DFT results

According to HISS, O vacancy with added N near the amorphous HfO2/amorphous InGaZn4O7 interface (2.7 angstroms inside the InGaZn4O7 (amorphous) from interface 1) (remark: one site in one model; includes a wider rearrangement of the stack; a lower structure may be missing; not checked against measurements) has a binding energy (positive if bound) relative to a free N atom (charge +2 before and after) of 2.01 eV, a binding energy (positive if bound) relative to a free N atom (Fermi level at the VBM of amorphous InGaZn4O7) of 3.96 eV, a binding energy (positive if bound) relative to a free N atom (Fermi level at mid-gap of amorphous InGaZn4O7) of 2.26 eV and a binding energy (positive if bound) relative to a free N atom (Fermi level at the CBM of amorphous InGaZn4O7) of 4.95 eV.

According to HSE06 hybrid DFT, O vacancy with added N near the amorphous HfO2/amorphous InGa3Zn2O8 interface (2.5 angstroms inside the InGa3Zn2O8 (amorphous) from interface 1) (remark: one site in one model; includes a wider rearrangement of the stack; a lower structure may be missing; its depth differs with its charge; not checked against measurements) has a binding energy (positive if bound) relative to a free N atom (Fermi level at the VBM of amorphous InGa3Zn2O8) of 7.37 eV and a binding energy (positive if bound) relative to a free N atom (Fermi level at mid-gap of amorphous InGa3Zn2O8) of 4.51 eV.